Calculated properties

YAgSeS (P2_1)
functional: DFT-r2SCAN
root-mean-square displacement of silver atoms along a at 298 K: 0.189 Å
square root of the b-axis mean-square displacement of Ag at 298 K: 0.130 Å
r.m.s. amplitude of thermal vibration of Ag along the c-axis at T = 298 K: 0.129 Å
root-mean-square displacement of yttrium atoms along a at 298 K: 0.093 Å
square root of the b-axis mean-square displacement of Y at 298 K: 0.097 Å
r.m.s. amplitude of thermal vibration of Y along the c-axis at T = 298 K: 0.097 Å

Sr6TeSe5 (C2/m)
functional: r2SCAN+rVV10
root-mean-square displacement of selenium atoms along a at 298 K: 0.099 Å
square root of the b-axis mean-square displacement of Se at 298 K: 0.098 Å
r.m.s. amplitude of thermal vibration of Se along the c-axis at T = 298 K: 0.099 Å

Ag4Au4In (I4/mmm)
functional: DFT-r2SCAN
r.m.s. amplitude of thermal vibration of Ag along the c-axis at T = 298 K: 0.107 Å
rms thermal displacement of Ag atoms normal to the c axis at 298 K: 0.107 Å
r.m.s. amplitude of thermal vibration of Au along the c-axis at T = 298 K: 0.108 Å
rms thermal displacement of Au atoms normal to the c axis at 298 K: 0.109 Å
r.m.s. amplitude of thermal vibration of In along the c-axis at T = 298 K: 0.106 Å
rms thermal displacement of In atoms normal to the c axis at 298 K: 0.104 Å

GaVF6 (R-3)
functional: r2SCAN+U
r.m.s. amplitude of thermal vibration of Ga along the c-axis at T = 298 K: 0.071 Å
rms thermal displacement of Ga atoms normal to the c axis at 298 K: 0.074 Å
r.m.s. amplitude of thermal vibration of V along the c-axis at T = 298 K: 0.070 Å
rms thermal displacement of V atoms normal to the c axis at 298 K: 0.072 Å
r.m.s. amplitude of thermal vibration of F along the c-axis at T = 298 K: 0.104 Å
rms thermal displacement of F atoms normal to the c axis at 298 K: 0.101 Å

KScH2As2O8 (C2/c)
functional: DFT-r2SCAN
root-mean-square displacement of hydrogen atoms along a at 298 K: 0.193 Å
square root of the b-axis mean-square displacement of H at 298 K: 0.191 Å
r.m.s. amplitude of thermal vibration of H along the c-axis at T = 298 K: 0.134 Å
root-mean-square displacement of arsenic atoms along a at 298 K: 0.102 Å
square root of the b-axis mean-square displacement of As at 298 K: 0.091 Å
r.m.s. amplitude of thermal vibration of As along the c-axis at T = 298 K: 0.082 Å

CuZnRhO4 (Imma)
functional: DFT-r2SCAN
root-mean-square displacement of copper atoms along a at 298 K: 0.062 Å
square root of the b-axis mean-square displacement of Cu at 298 K: 0.066 Å
r.m.s. amplitude of thermal vibration of Cu along the c-axis at T = 298 K: 0.065 Å
root-mean-square displacement of zinc atoms along a at 298 K: 0.075 Å
square root of the b-axis mean-square displacement of Zn at 298 K: 0.075 Å
r.m.s. amplitude of thermal vibration of Zn along the c-axis at T = 298 K: 0.076 Å

LaCuTe2 (P2/m)
functional: r2SCAN+rVV10
root-mean-square displacement of lanthanum atoms along a at 298 K: 0.107 Å
square root of the b-axis mean-square displacement of La at 298 K: 0.090 Å
r.m.s. amplitude of thermal vibration of La along the c-axis at T = 298 K: 0.098 Å
root-mean-square displacement of copper atoms along a at 298 K: 0.127 Å
square root of the b-axis mean-square displacement of Cu at 298 K: 0.121 Å
r.m.s. amplitude of thermal vibration of Cu along the c-axis at T = 298 K: 0.135 Å

CoV2S4 (C2/m)
functional: DFT-r2SCAN
root-mean-square displacement of cobalt atoms along a at 298 K: 0.095 Å
square root of the b-axis mean-square displacement of Co at 298 K: 0.101 Å
r.m.s. amplitude of thermal vibration of Co along the c-axis at T = 298 K: 0.092 Å
root-mean-square displacement of vanadium atoms along a at 298 K: 0.077 Å
square root of the b-axis mean-square displacement of V at 298 K: 0.071 Å
r.m.s. amplitude of thermal vibration of V along the c-axis at T = 298 K: 0.071 Å

Ba3SiS5 (Pnma)
functional: r2SCAN+rVV10
root-mean-square displacement of barium atoms along a at 298 K: 0.107 Å
square root of the b-axis mean-square displacement of Ba at 298 K: 0.098 Å
r.m.s. amplitude of thermal vibration of Ba along the c-axis at T = 298 K: 0.112 Å
root-mean-square displacement of silicon atoms along a at 298 K: 0.091 Å
square root of the b-axis mean-square displacement of Si at 298 K: 0.084 Å
r.m.s. amplitude of thermal vibration of Si along the c-axis at T = 298 K: 0.089 Å

BaCaMg2Si2 (P-3m1)
functional: DFT-r2SCAN
r.m.s. amplitude of thermal vibration of Si along the c-axis at T = 298 K: 0.124 Å
rms thermal displacement of Si atoms normal to the c axis at 298 K: 0.090 Å

tavorite lithium iron fluorosulphate
functional: r2SCAN+U
root-mean-square displacement of fluorine atoms along a at 298 K: 0.120 Å
square root of the b-axis mean-square displacement of F at 298 K: 0.116 Å
r.m.s. amplitude of thermal vibration of F along the c-axis at T = 298 K: 0.102 Å

MgNiP2O7 (C2)
functional: r2SCAN+U
root-mean-square displacement of phosphorus atoms along a at 298 K: 0.065 Å
square root of the b-axis mean-square displacement of P at 298 K: 0.077 Å
r.m.s. amplitude of thermal vibration of P along the c-axis at T = 298 K: 0.064 Å
root-mean-square displacement of oxygen atoms along a at 298 K: 0.104 Å
square root of the b-axis mean-square displacement of O at 298 K: 0.118 Å
r.m.s. amplitude of thermal vibration of O along the c-axis at T = 298 K: 0.096 Å

CaV2O4 (Fddd)
functional: r2SCAN+U
root-mean-square displacement of calcium atoms along a at 298 K: 0.095 Å
square root of the b-axis mean-square displacement of Ca at 298 K: 0.078 Å
r.m.s. amplitude of thermal vibration of Ca along the c-axis at T = 298 K: 0.073 Å
root-mean-square displacement of vanadium atoms along a at 298 K: 0.071 Å
square root of the b-axis mean-square displacement of V at 298 K: 0.070 Å
r.m.s. amplitude of thermal vibration of V along the c-axis at T = 298 K: 0.067 Å

BaSr2CuF8 (P-1)
functional: DFT-r2SCAN
root-mean-square displacement of copper atoms along a at 298 K: 0.131 Å
square root of the b-axis mean-square displacement of Cu at 298 K: 0.109 Å
r.m.s. amplitude of thermal vibration of Cu along the c-axis at T = 298 K: 0.101 Å
root-mean-square displacement of fluorine atoms along a at 298 K: 0.133 Å
square root of the b-axis mean-square displacement of F at 298 K: 0.129 Å
r.m.s. amplitude of thermal vibration of F along the c-axis at T = 298 K: 0.129 Å

Ti2AlN (P63/mmc)
functional: DFT-r2SCAN
r.m.s. amplitude of thermal vibration of Ti along the c-axis at T = 298 K: 0.055 Å
rms thermal displacement of Ti atoms normal to the c axis at 298 K: 0.054 Å
r.m.s. amplitude of thermal vibration of Al along the c-axis at T = 298 K: 0.061 Å
rms thermal displacement of Al atoms normal to the c axis at 298 K: 0.084 Å
r.m.s. amplitude of thermal vibration of N along the c-axis at T = 298 K: 0.065 Å
rms thermal displacement of N atoms normal to the c axis at 298 K: 0.057 Å

InAl2Sb3 (Cc)
functional: r2SCAN+rVV10
root-mean-square displacement of antimony atoms along a at 298 K: 0.104 Å
square root of the b-axis mean-square displacement of Sb at 298 K: 0.104 Å
r.m.s. amplitude of thermal vibration of Sb along the c-axis at T = 298 K: 0.107 Å

Ba2PbO3 (P-1)
functional: DFT-r2SCAN
root-mean-square displacement of barium atoms along a at 298 K: 0.119 Å
square root of the b-axis mean-square displacement of Ba at 298 K: 0.104 Å
r.m.s. amplitude of thermal vibration of Ba along the c-axis at T = 298 K: 0.100 Å
root-mean-square displacement of lead atoms along a at 298 K: 0.103 Å
square root of the b-axis mean-square displacement of Pb at 298 K: 0.111 Å
r.m.s. amplitude of thermal vibration of Pb along the c-axis at T = 298 K: 0.102 Å

vanadium(IV) oxide (I4/m)
functional: r2SCAN+U
r.m.s. amplitude of thermal vibration of V along the c-axis at T = 298 K: 0.063 Å
rms thermal displacement of V atoms normal to the c axis at 298 K: 0.070 Å
r.m.s. amplitude of thermal vibration of O along the c-axis at T = 298 K: 0.071 Å
rms thermal displacement of O atoms normal to the c axis at 298 K: 0.077 Å

albite (NaAlSi3O8)
functional: DFT-r2SCAN
root-mean-square displacement of silicon atoms along a at 298 K: 0.079 Å
square root of the b-axis mean-square displacement of Si at 298 K: 0.073 Å
r.m.s. amplitude of thermal vibration of Si along the c-axis at T = 298 K: 0.077 Å
root-mean-square displacement of oxygen atoms along a at 298 K: 0.114 Å
square root of the b-axis mean-square displacement of O at 298 K: 0.105 Å
r.m.s. amplitude of thermal vibration of O along the c-axis at T = 298 K: 0.107 Å

FeSbTe (P2_1/c)
functional: DFT-r2SCAN
root-mean-square displacement of iron atoms along a at 298 K: 0.069 Å
square root of the b-axis mean-square displacement of Fe at 298 K: 0.063 Å
r.m.s. amplitude of thermal vibration of Fe along the c-axis at T = 298 K: 0.069 Å
root-mean-square displacement of antimony atoms along a at 298 K: 0.074 Å
square root of the b-axis mean-square displacement of Sb at 298 K: 0.069 Å
r.m.s. amplitude of thermal vibration of Sb along the c-axis at T = 298 K: 0.074 Å

Cs2GaSb2 (Pnma)
functional: r2SCAN+rVV10
root-mean-square displacement of cesium atoms along a at 298 K: 0.196 Å
square root of the b-axis mean-square displacement of Cs at 298 K: 0.173 Å
r.m.s. amplitude of thermal vibration of Cs along the c-axis at T = 298 K: 0.175 Å
root-mean-square displacement of gallium atoms along a at 298 K: 0.142 Å
square root of the b-axis mean-square displacement of Ga at 298 K: 0.154 Å
r.m.s. amplitude of thermal vibration of Ga along the c-axis at T = 298 K: 0.113 Å

ScPdGa (Pnma)
functional: DFT-r2SCAN
root-mean-square displacement of scandium atoms along a at 298 K: 0.084 Å
square root of the b-axis mean-square displacement of Sc at 298 K: 0.103 Å
r.m.s. amplitude of thermal vibration of Sc along the c-axis at T = 298 K: 0.101 Å
root-mean-square displacement of palladium atoms along a at 298 K: 0.124 Å
square root of the b-axis mean-square displacement of Pd at 298 K: 0.080 Å
r.m.s. amplitude of thermal vibration of Pd along the c-axis at T = 298 K: 0.084 Å

alpha-calcium zinc phosphate
functional: DFT-r2SCAN
root-mean-square displacement of phosphorus atoms along a at 298 K: 0.076 Å
square root of the b-axis mean-square displacement of P at 298 K: 0.081 Å
r.m.s. amplitude of thermal vibration of P along the c-axis at T = 298 K: 0.078 Å
root-mean-square displacement of oxygen atoms along a at 298 K: 0.103 Å
square root of the b-axis mean-square displacement of O at 298 K: 0.103 Å
r.m.s. amplitude of thermal vibration of O along the c-axis at T = 298 K: 0.104 Å

SrCa2CuF8 (P-1)
functional: DFT-r2SCAN
root-mean-square displacement of copper atoms along a at 298 K: 0.125 Å
square root of the b-axis mean-square displacement of Cu at 298 K: 0.104 Å
r.m.s. amplitude of thermal vibration of Cu along the c-axis at T = 298 K: 0.094 Å
root-mean-square displacement of fluorine atoms along a at 298 K: 0.126 Å
square root of the b-axis mean-square displacement of F at 298 K: 0.116 Å
r.m.s. amplitude of thermal vibration of F along the c-axis at T = 298 K: 0.116 Å